DFT results

| compound | system | theory | remark | harmonic wavenumber [cm-1] |
|---|---|---|---|---|
| α-cristobalite SiO₂(101) slab bearing 4.9 single silanols (≡Si-OH) per square nanometer of surface | band of the symmetric Ru-C stretch of C bonded to O and Ru (one mode per cell) at the reacting site after the step O-H* + RuCpEt(CO)2 → O-Ru(C5H5)(CO)2* + C2H6, 1.6 nm² cell | rev-vdW-DF2 | such values missed their lab check in r2SCAN+rVV10; the product may have lower forms; less sure, as it couples to atoms that were held | 482 |